Cr3NiLi3S8 (R-3m) by r2SCAN -> minimum nickel–sulfur bond distance d_min 2.30 Å, minimum chromium–sulfur bond distance d_min 2.40 Å, minimum lithium–sulfur bond distance d_min 2.58 Å
Ti8Bi9 (P4/nmm) by r2SCAN -> minimum titanium–bismuth bond distance d_min 2.83 Å
NpAcO4 (C2/c) by r2SCAN -> net magnetization 0.25 T
Ga2Ag6Ba (P4/mmm) by r2SCAN -> occupation n_5p per Ba atom 6.0, centre of gravity of the occupied Ba 5p states with respect to the Fermi energy -13.56 eV, occupation n_4d per Ag atom 9.8, centre of gravity of the occupied Ag 4d states with respect to the Fermi energy -4.86 eV, occupation n_4s per Ga atom 1.4, centre of gravity of the occupied Ga 4s states with respect to the Fermi energy -6.41 eV
Sn4Li5Na2 (R-3m) by r2SCAN -> reflectance dip wavelength 620 nm, reflectance R(λ_dip) 34 %
TiZrRb2S5 (Cmc21) by r2SCAN+rVV10 -> convex hull distance ΔE_hull 54 meV per atom, atomization energy per atom 4.73 eV atom⁻¹, ρ 3.14 g/cm³
ScBaRbSi3O9 (P21/c) by r2SCAN -> mean Bader effective charge Q_B of Rb 0.88 e, mean Bader effective charge Q_B of Ba 1.66 e, mean Bader effective charge Q_B of Sc 2.20 e, mean Bader effective charge Q_B of Si 3.31 e, mean Bader effective charge Q_B of O -1.63 e
Mo2GdSbO9 (C2/c) by r2SCAN -> avg. Bader vol. (Gd) 14.1 Å3, avg. Bader vol. (Mo) 11.0 Å3, avg. Bader vol. (Sb) 22.7 Å3, avg. Bader vol. (O) 16.3 Å3